splitting of the silicon–fluorine bond of Si(SiH3)3–F (a cluster mimicking silicon etched with a halogen) by OH⁻ in water, 4 further explicit waters, etchant at 1 mol/L, associative path / r2SCAN-D4/SMD//B3LYP-D4 (remark: this method missed its lab check) / Gibbs free energy of the reactant complex relative to the separated reactants at 25 °C: 16.1 kJ/mol / relative Gibbs energy of the intermediate adduct (25 °C, separated reactants taken as zero): -18.0 kJ/mol / ΔG‡(TS2) with respect to the separated reactants for Si–F bond scission at 25 °C: 1.7 kJ/mol / relative Gibbs energy of the post-reaction complex (25 °C, separated reactants as zero): -35.9 kJ/mol
aqueous cleavage of the Si-O bond of Si(OH)2-O in the ring Si(OH)2O(SiH2O)2 (a cluster model of strained SiO2) by acid hydrolysis with H3O⁺, 3 further explicit waters, etchant at 1 mol/L, associative path / ωB97M-V/SMD//B3LYP-D4 (remark: this method missed its lab check; probably too high, as the hydronium must stay beside the bond) / Gibbs free energy of the reactant complex relative to the separated reactants at 25 °C: 34.0 kJ/mol / Gibbs free energy at 25 °C of adduct intermediate Int1 referenced to the infinitely separated reactants: 70.7 kJ/mol / G(INT2, adduct) − G(separated reactants) at 25 °C: 93.7 kJ/mol / relative Gibbs energy of the post-reaction complex (25 °C, separated reactants as zero): 37.3 kJ/mol
Si-H cleavage by HF2⁻(aq) in Si(OH)3-H, 3 further explicit waters, etchant at 1 mol/L, associative path / r2SCAN-D4/SMD//B3LYP-D4 (remark: this method missed its lab check) / Gibbs free energy of the reactant complex relative to the separated reactants at 25 °C: -3.6 kJ/mol / Gibbs free energy of the first transition state (Si-F bond formation and H transfer) relative to the separated reactants at 25 °C: 35.3 kJ/mol / relative Gibbs energy of the intermediate adduct (25 °C, separated reactants taken as zero): 19.5 kJ/mol / G(TS2) − G(separated reactants) for the Si–H bond-breaking and H-transfer step at 25 °C: 37.0 kJ/mol / relative Gibbs energy of the post-reaction complex (25 °C, separated reactants as zero): -100.8 kJ/mol
HF attack on a Ga(OH)2(H2O)-NHGa(OH)2(H2O) cluster representing GaN with Ga–N bond rupture in aqueous medium, 3 further explicit waters, etchant at 1 mol/L, a path on which the metal first binds the new group / ωB97M-V/C-PCM//B3LYP-D4 (remark: this method missed its lab check; includes the metal's uptake of water; the metal may hold too few waters; forms with a further bridge, which can be much lower, were left out) / Gibbs free energy of the reactant complex relative to the separated reactants at 25 °C: -5.1 kJ/mol / Gibbs free energy of the first transition state (Ga-F bond formation and H transfer) relative to the separated reactants at 25 °C: 10.2 kJ/mol / Gibbs free energy of the intermediate (bond intact, new non-water ligand on the metal) relative to the separated reactants at 25 °C: -24.7 kJ/mol / ΔG‡(TS2) with respect to the separated reactants for Ga–N bond scission at 25 °C: 11.4 kJ/mol / relative Gibbs energy of the post-reaction complex (25 °C, separated reactants as zero): -45.5 kJ/mol
aqueous cleavage of the Si-Si bond of Si(OSiH3)(SiH3)(OH)-SiH3 (a cluster model of silicon with oxygen) by water, 3 further explicit waters, in pure water, associative path / ωB97M-V/C-PCM//B3LYP-D4 (remark: this method missed its lab check) / Gibbs free energy of the reactant complex relative to the separated reactants at 25 °C: 20.0 kJ/mol / Gibbs free energy at 25 °C of adduct intermediate Int1 referenced to the infinitely separated reactants: 93.9 kJ/mol / ΔG_TS2 (Si-Si breaking, T = 25 °C, relative to the free reactants): 97.6 kJ/mol / Gibbs free energy of the second intermediate (bond cleaved, new group on the central atom) relative to the separated reactants at 25 °C: 80.1 kJ/mol / relative Gibbs energy of the post-reaction complex (25 °C, separated reactants as zero): -99.2 kJ/mol
Ga–P hydrolysis (cluster: Ga(OH)2(H2O)-PH2, model for: GaP, reagent and solvent: water), 6 further explicit waters, in pure water, hydrolysis / ωB97M-V/C-PCM//B3LYP-D4 (remark: this method missed its lab check; includes the metal's uptake of water; the metal may hold too few waters) / Gibbs free energy of the reactant complex relative to the separated reactants at 25 °C: -22.3 kJ/mol / Gibbs energy of the first transition state relative to the separated reactants (2 H transfers, 25 °C): 47.6 kJ/mol / G(intermediate) − G(separated reactants) at 25 °C (bond intact, no new metal-bound group other than water): 19.9 kJ/mol / relative Gibbs energy of the post-reaction complex (25 °C, separated reactants as zero): -20.5 kJ/mol
the aqueous cleavage of the Si-O bond of Si(OH)3-OSO2OH (a cluster model of SiO2 in sulfuric acid) by acid hydrolysis with H3O⁺, 3 further explicit waters, etchant at 1 mol/L, associative path / r2SCAN-D4/SMD//B3LYP-D4 (remark: this method missed its lab check; probably too high, as the hydronium must stay beside the bond) / Gibbs free energy of the reactant complex relative to the separated reactants at 25 °C: -1.8 kJ/mol / Gibbs free energy change at 25 °C from the separated reactants to transition state 1 (Si-O bond-forming step): 26.2 kJ/mol / relative Gibbs energy of the intermediate adduct (25 °C, separated reactants taken as zero): 24.4 kJ/mol / Gibbs free energy of TS2 (Si–O bond cleavage with H transfer) relative to the separated reactants at 25 °C: 23.1 kJ/mol / relative Gibbs energy of the post-reaction complex (25 °C, separated reactants as zero): -6.3 kJ/mol
Ge–Si bond oxidation in Ge(SiH3)F2-SiH3 (SiGe cluster model) by aqueous H2O2, 3 further explicit waters, etchant at 1 mol/L, multistep oxidation / LC-ωPBE-D3(BJ)/SMD//B3LYP-D4 (remark: this method missed its lab check) / Gibbs free energy of the reactant complex relative to the separated reactants at 25 °C: 27.8 kJ/mol / Gibbs energy of the first transition state relative to the separated reactants (Si-O forms, Ge-Si breaks and H transfer, 25 °C): 66.4 kJ/mol / G_INT − ΣG(isolated reactants) at 25 °C for the bond-broken intermediate with the vacated site unoccupied: 57.8 kJ/mol / Gibbs energy of the second transition state relative to the separated reactants (Ge-O forms, O-O breaks and H transfer, 25 °C): 110.5 kJ/mol
Si-O scission by HOAc (aqueous, SiO2 modeled as the cluster Si(OSiH3)(OH)2-OSiH3), 3 further explicit waters, etchant at 1 mol/L, associative path / ωB97M-V/SMD//B3LYP-D4 (remark: this method missed its lab check) / Gibbs free energy of the reactant complex relative to the separated reactants at 25 °C: 17.1 kJ/mol / Gibbs free energy change at 25 °C from the separated reactants to transition state 1 (Si-O bond-forming step): 77.2 kJ/mol / Gibbs free energy at 25 °C of adduct intermediate Int1 referenced to the infinitely separated reactants: 74.2 kJ/mol / G(INT2, adduct) − G(separated reactants) at 25 °C: 73.5 kJ/mol / Gibbs free energy change from the isolated reactants to transition state 3 (silicon–oxygen bond scission) at 25 °C: 77.6 kJ/mol / relative Gibbs energy of the post-reaction complex (25 °C, separated reactants as zero): 48.0 kJ/mol
the aqueous cleavage of the Si-C bond of SiF3-CH3 (a cluster model of a low-k organosilicate) by F⁻, no further explicit waters, etchant at 1 mol/L, associative path / LC-ωPBE-D3(BJ)/SMD//B3LYP-D4 (remark: this method missed its lab check; with so few waters the separated reactants lie too high, so the etchant seems too reactive) / Gibbs free energy of the reactant complex relative to the separated reactants at 25 °C: 18.3 kJ/mol / relative Gibbs energy of the intermediate adduct (25 °C, separated reactants taken as zero): -78.0 kJ/mol
aqueous cleavage of the Si-Ge bond of Si(OSiH3)2(GeH3)-GeH3 (a cluster model of SiGe under its native oxide) by water, 3 further explicit waters, in pure water, direct path with no adduct / LC-ωPBE-D3(BJ)/SMD//B3LYP-D4 (remark: this method missed its lab check) / Gibbs free energy of the reactant complex relative to the separated reactants at 25 °C: 24.9 kJ/mol / ΔG‡(TS1) from separated reactants for Si–O formation, Si–Ge cleavage and H transfer at 25 °C: 87.0 kJ/mol / ΔG of the intermediate vs. separated reactants (bond broken, new group bound to the center, 25 °C): 61.4 kJ/mol / relative Gibbs energy of the post-reaction complex (25 °C, separated reactants as zero): -80.9 kJ/mol
the aqueous cleavage of the Si-C bond of Si(CH3)3-CH3 (a cluster model of a low-k organosilicate) by F⁻, 3 further explicit waters, etchant at 1 mol/L, direct path with no adduct / ωB97M-V/SMD//B3LYP-D4 (remark: this method missed its lab check) / Gibbs free energy of the reactant complex relative to the separated reactants at 25 °C: 29.1 kJ/mol / Gibbs energy of the transition state relative to the separated reactants (Si-F forms, Si-C breaks and 2 H transfers, 25 °C): 193.7 kJ/mol / relative Gibbs energy of the post-reaction complex (25 °C, separated reactants as zero): -5.5 kJ/mol